{"compound": "tetragonal P42/nmc phase of Hf0.5Zr0.5O2 with La (6.25% of cation sites) and Ti (3.12% of cation sites), charge-balanced by vacancies on 1.56% of the O sublattice", "system": "stress-free, one quasi-random Zr15Hf14La2TiO63 cell", "method": "r2SCAN+rVV10", "effective number of nearest neighbors of La": 7.7, "average length of bonds to La [angstrom]": 2.426, "effective number of nearest neighbors of Hf": 6.6, "average length of bonds to Hf [angstrom]": 2.135, "effective number of nearest neighbors of Zr": 6.7, "average length of bonds to Zr [angstrom]": 2.154}